Q: What does LC-ωPBE-D3(BJ)/SMD//B3LYP-D4 give for Si–O bond cleavage in the borosilicate glass cluster model SiF3–OB(OH)3⁻ by aqueous OH⁻ (3 further explicit waters, etchant at 1 mol/L, associative path) (remark: this method missed its lab check; the change with temperature is unreliable; continuum solvation is poor at so high a charge)?
A: The per-bond log10 TST rate (rate in s⁻¹) for 1 M etchant at T = 80 °C is 3.0.

Task: estimate the r²SCAN-D4/SMD//B3LYP-D4 result for the aqueous cleavage of the Sn-O bond of Sn(OH)3-OSn(OH)2CH3 (a cluster model of a tin-oxo resist) by HF2⁻ (3 further explicit waters, etchant at 1 mol/L, a path on which the metal first binds the new group) (remark: this method missed its lab check; the change with temperature is unreliable; another path, with a much lower barrier, may be taken instead; the metal has fewer neighbors than in many solids, so may react far more easily than its film; the metal may hold too few waters; ωB97M-V's barriers on metals are below measured ones; forms with a further bridge, which can be much lower, were left out).
Answer: per-bond log10 TST rate (rate in s⁻¹) for 1 M etchant at T = 80 °C 7.0